DFT results

crystal & symmetry & case & theory & remark & result \\
\hline
spinel CdIn$_2$O$_4$ & #227 & - & DFT (LDA) & - & formation energy per atom -1.6 eV per atom \\
trigonal ordered Rb$_{0.5}$K$_{0.5}$AuSe & #164 & - & DFT-PBEsol & - & min. optical phonon freq. at Γ (imag. as negative) 33.17 1/cm \\
cubic Y$_3$AlO & #221 & - & DFT-HSE06 & - & near-Fermi-level density of states (DOS, window half-width ≈ 0.2 eV) 0.510 states/eV per atom; Voigt–Reuss–Hill shear modulus 53.42 GPa; polycrystalline Young's modulus (Hill) 133.3 GPa; C$_{11}$ 156.1 GPa; C$_{12}$ 54.36 GPa; C$_{44}$ 55.20 GPa \\
cubic CsRbKBi & #216 & - & r2SCANh & - & calculated electronic band gap 1.3 eV \\
tetragonal FeGa$_2$S$_4$ & #111 & - & DFT-HSE06 & not the ground state & min. optical phonon freq. at Γ (imag. as negative) 102.4 1/cm \\
rock-salt TiC & Fm-3m & +1.5% uniaxial strain along [110], other dimensions held & DFT (LDA) & without LO-TO splitting & highest Γ-point phonon frequency 551 1/cm \\
rhombohedral BaB$_2$SiO$_6$ & #148 & - & PET-MAD-S 1.6 (machine-learned potential) & - & volume 11 A^3/atom \\
rhombohedral ordered ScSe$_{0.5}$S$_{0.5}$ & #166 & - & SCAN+rVV10 & doubtful: it includes the strain energy of another functional's geometry & formation energy per atom -2.0 eV per atom \\
triclinic Cs$_2$RbBi$_3$Te$_2$SSe$_3$ & #1 & - & DFT-r2SCAN & - & mass density 5.863 g/cm³; average nearest-neighbor distance 3.073 Å; lattice parameter along the a axis 7.631 Å; unit cell dimension b 7.636 Å; lattice constant c 8.795 Å; mean Cs–neighbor distance (6 nearest neighbors) 3.636 Å \\
Li2Al2Se3Te & C2 & - & DFT-r2SCAN & - & volume 25 A^3/atom \\
monoclinic ordered Cs$_{1.5}$Rb$_{0.5}$AuP & #6 & - & DFT-r2SCAN & - & mean bond length between the Au site and its 2 nearest neighbours 2.401 Å \\
orthorhombic V$_2$Al$_3$Zn$_3$ & #21 & - & PBEsol+DMFT & - & calculated electronic band gap 0.0 eV \\
monoclinic Be$_3$ZnSeTe$_3$ & #6 & -2% isotropic strain within the (100) plane & MVS & - & calculated E$_g$^dir 2.217 eV \\
ZrTaGa & P4/nmm & - & DFT-PBEsol & - & calculated electronic band gap 0.0 eV \\
thortveitite-type Ca$_2$As$_2$O$_7$ & #12 & - & DFT-PBEsol & without LO-TO splitting & highest Γ-point phonon frequency 898 1/cm \\
monoclinic ordered LiBa$_{0.5}$Ca$_{0.5}$Sb$_{0.5}$As$_{0.5}$ & #12 & - & DFT-HSE06 & - & formation energy per atom -1.1 eV per atom \\
rhombohedral MgCN$_2$ & #166 & +1% isotropic strain within the (11$\bar{2}$0) plane & DFT-r2SCAN & - & volume 11 A^3/atom \\
orthorhombic Sc$_2$Ni$_2$Sn & #71 & - & PET-OMat-S (machine-learned potential) & - & min. optical phonon freq. at Γ (imag. as negative) 80.96 1/cm \\
tetragonal VAu & #129 & - & DFT-r2SCAN & - & volume 16 A^3/atom \\
rhombohedral RbYIn$_2$Br$_6$ & #146 & - & DFT-HSE06 & - & calculated E$_g$^dir 3.837 eV \\
BaAu2AlGe & F222 & - & HSE12s & - & near-Fermi-level density of states (DOS, window half-width ≈ 0.4 eV) 0.383 states/eV per atom \\
tetragonal BaScGeF & #129 & +2% isotropic strain within the (110) plane & DFT-r2SCAN & - & min. optical phonon freq. at Γ (imag. as negative) 43.82 1/cm \\
ScFe2In & Fm-3m & - & DFT-r2SCAN & - & near-Fermi-level density of states (DOS, window half-width ≈ 0.2 eV) 1.110 states/eV per atom; ⟨v$_F$⟩ 2.336 10⁵ m/s; near-E$_F$ spin polarization -61.24 %; maximum site-projected spin moment 2.881 μB \\
orthorhombic CuIrSnS$_4$ & #74 & - & DFT-r2SCAN & - & min. optical phonon freq. at Γ (imag. as negative) 79.53 1/cm; direction-averaged lattice contribution to the thermal conductivity at 300 K 7.077 W/(m·K); κ$_l$,avg (300 K, no isotope scattering) 7.171 W/(m·K) \\